r2SCAN on HSE06 geometries gives substitutional manganese on the zirconium site (Mn_Zr) in m-zirconium oxide (charge -1, spin 2, about C1 symmetry, nucleus: Zr with 7 O at 2.06 to 2.31 Å, 3.3 Å from the atom with the most spin) (remark: not checked against measurements) an e²qQ/h (⁹¹Zr) of -27.3 MHz.